Crystal & Method & Remark & Φ_Bn [eV] & Φ_Bp [eV] \\
\hline
Mo on an AlGaSb2(110) substrate & r2SCAN with HSE06 band edges & this method failed a lab check: a barrier's change between two contacts on one III–V crystal; this method failed a lab check: a barrier's change between two nitrides or other such compounds on Si or Ge & 0.306 & 0.542 \\